DFT results

When an isolated Ru adatom on Cu(111) with 25% Sn in the top layer is calculated with transition-state theory on PBEsol with r2SCAN+rVV10's prefactor (remark: not checked against measurements; functionals disagree on its spin; the added element's arrangement is assumed), the rate per path of hopping in the easiest direction (25 °C) is 1100 s⁻¹, the rate per path of hopping in the easiest direction (100 °C) is 82000 s⁻¹, the rate per path of hopping in the easiest direction (250 °C) is 1.1e+07 s⁻¹ and the rate per path of hopping in the easiest direction (400 °C) is 1.7e+08 s⁻¹. We ran transition-state theory on rev-vdW-DF2 with r2SCAN+rVV10's prefactor on an isolated Cu adatom on O-terminated TiN(111) (a full O monolayer in place of the next N layer) (remark: the same calculation in r2SCAN+rVV10 missed its lab check on barriers; an idealized termination) and found that its rate per path of hopping in the easiest direction (25 °C) is 4.1e+10 s⁻¹ and its rate per path of hopping in the easiest direction (100 °C) is 9e+10 s⁻¹. We ran transition-state theory on r2SCAN+rVV10 with RPBE's prefactor on a single Al adatom on the Co(0001) surface (remark: this method missed its lab check on barriers; only a scale, as the barrier is under 3 kT) and found that its rate per path of hopping in the easiest direction (400 °C) is 1.5e+11 s⁻¹. We ran transition-state theory on PBEsol with r2SCAN+rVV10's prefactor on a single Fe adatom on monolayer MoS2 (remark: the same calculation in r2SCAN+rVV10 missed its lab check on barriers) and found that its rate per path of hopping in the easiest direction (25 °C) is 0.021 s⁻¹, its rate per path of hopping in the easiest direction (100 °C) is 17 s⁻¹, its rate per path of hopping in the easiest direction (250 °C) is 36000 s⁻¹ and its rate per path of hopping in the easiest direction (400 °C) is 2.5e+06 s⁻¹. We ran transition-state theory on r2SCAN+rVV10 with PBEsol's prefactor on a single Ru adatom on the Ru(10-10) surface (remark: this method missed its lab check on barriers; functionals disagree on its spin; the slab's magnetism may be an artefact) and found that its rate per path of hopping in the easiest direction (25 °C) is 290000 s⁻¹, its rate per path of hopping in the easiest direction (100 °C) is 9e+06 s⁻¹, its rate per path of hopping in the easiest direction (250 °C) is 4.6e+08 s⁻¹ and its rate per path of hopping in the easiest direction (400 °C) is 4e+09 s⁻¹. When a lone Ru atom adsorbed on Rh(111) with both in-plane lattice constants expanded by 1.5% is calculated with transition-state theory on PBEsol (remark: not checked against measurements; functionals disagree on its spin), the rate per path of hopping in the easiest direction (25 °C) is 7.1e+06 s⁻¹, the rate per path of hopping in the easiest direction (100 °C) is 1e+08 s⁻¹, the rate per path of hopping in the easiest direction (250 °C) is 2.2e+09 s⁻¹ and the rate per path of hopping in the easiest direction (400 °C) is 1.2e+10 s⁻¹. When a single Ir adatom on Ta(110) under 3% of biaxial compression is calculated with transition-state theory on r2SCAN+rVV10 (remark: not checked against measurements), the rate per path of hopping in the easiest direction (25 °C) is 0.23 s⁻¹, the rate per path of hopping in the easiest direction (100 °C) is 84 s⁻¹, the rate per path of hopping in the easiest direction (250 °C) is 71000 s⁻¹ and the rate per path of hopping in the easiest direction (400 °C) is 2.9e+06 s⁻¹. When a single Cu adatom on W(110) with Au in a quarter of its top layer is calculated with transition-state theory on PBEsol with r2SCAN+rVV10's prefactor (remark: not checked against measurements; the added element's arrangement is assumed), the rate per path of hopping in the easiest direction (25 °C) is 18 s⁻¹, the rate per path of hopping in the easiest direction (100 °C) is 3100 s⁻¹, the rate per path of hopping in the easiest direction (250 °C) is 1e+06 s⁻¹ and the rate per path of hopping in the easiest direction (400 °C) is 2.6e+07 s⁻¹. When a single Co adatom on the Al(111) surface is calculated with transition-state theory on r2SCAN+rVV10 (remark: this method missed its lab check on barriers; functionals disagree on its spin; only a scale, as the barrier is under 3 kT), the rate per path of hopping in the easiest direction (250 °C) is 2.7e+11 s⁻¹ and the rate per path of hopping in the easiest direction (400 °C) is 4.9e+11 s⁻¹. We ran transition-state theory on r2SCAN+rVV10 on a single Mo adatom on Mo(110) with a 3:1 Mo:Sn mixed surface layer (remark: not checked against measurements; the added element's arrangement is assumed) and found that its rate per path of hopping in the easiest direction (25 °C) is 5e-14 s⁻¹, its rate per path of hopping in the easiest direction (100 °C) is 8e-09 s⁻¹, its rate per path of hopping in the easiest direction (250 °C) is 0.0069 s⁻¹ and its rate per path of hopping in the easiest direction (400 °C) is 13 s⁻¹. We ran transition-state theory on r2SCAN+rVV10 on a single Ge adatom on Si(111), with one H on each top Si atom (remark: this method missed its lab check on barriers; it has partly or wholly broken a bond of the surface; the prefactor is assumed, and may be tenfold off) and found that its rate per path of hopping in the easiest direction (25 °C) is 7.2e-06 s⁻¹, its rate per path of hopping in the easiest direction (100 °C) is 0.036 s⁻¹, its rate per path of hopping in the easiest direction (250 °C) is 660 s⁻¹ and its rate per path of hopping in the easiest direction (400 °C) is 160000 s⁻¹. When a lone tantalum adatom on otherwise adsorbate-free β-Mo2N(001) is calculated with transition-state theory on RPBE with rev-vdW-DF2's prefactor (remark: the same calculation in r2SCAN+rVV10 missed its lab check on barriers; the adatom is metastable, as it's lower once it enters or rearranges the surface), the rate per path of hopping in the easiest direction (25 °C) is 0.0017 s⁻¹, the rate per path of hopping in the easiest direction (100 °C) is 1.8 s⁻¹, the rate per path of hopping in the easiest direction (250 °C) is 5500 s⁻¹ and the rate per path of hopping in the easiest direction (400 °C) is 460000 s⁻¹. We ran transition-state theory on r2SCAN+rVV10 on a lone germanium adatom on the graphene surface (remark: this method missed its lab check on barriers; only a scale, as the barrier is under 3 kT) and found that its rate per path of hopping in the easiest direction (25 °C) is 3.8e+11 s⁻¹, its rate per path of hopping in the easiest direction (100 °C) is 4.1e+11 s⁻¹, its rate per path of hopping in the easiest direction (250 °C) is 4.5e+11 s⁻¹ and its rate per path of hopping in the easiest direction (400 °C) is 4.7e+11 s⁻¹. We ran transition-state theory on r2SCAN+rVV10 on a single Ni adatom on one-layer WSe2 (remark: this method missed its lab check on barriers) and found that its rate per path of hopping in the easiest direction (25 °C) is 6.4e-06 s⁻¹, its rate per path of hopping in the easiest direction (100 °C) is 0.026 s⁻¹, its rate per path of hopping in the easiest direction (250 °C) is 340 s⁻¹ and its rate per path of hopping in the easiest direction (400 °C) is 66000 s⁻¹. When a single Ir adatom on Ir(111) with Pd in a quarter of its top layer is calculated with transition-state theory on RPBE with r2SCAN+rVV10's prefactor (remark: not checked against measurements; the added element's arrangement is assumed), the rate per path of hopping in the easiest direction (25 °C) is 1.4e-09 s⁻¹, the rate per path of hopping in the easiest direction (100 °C) is 2.8e-05 s⁻¹, the rate per path of hopping in the easiest direction (250 °C) is 2.2 s⁻¹ and the rate per path of hopping in the easiest direction (400 °C) is 1100 s⁻¹. We ran transition-state theory on RPBE with rev-vdW-DF2's prefactor on an isolated W atom adsorbed on the bare Ta termination of θ-TaN(0001) (remark: the same calculation in r2SCAN+rVV10 missed its lab check on barriers) and found that its rate per path of hopping in the easiest direction (25 °C) is 4.5e+06 s⁻¹, its rate per path of hopping in the easiest direction (100 °C) is 6e+07 s⁻¹, its rate per path of hopping in the easiest direction (250 °C) is 1.2e+09 s⁻¹ and its rate per path of hopping in the easiest direction (400 °C) is 6e+09 s⁻¹.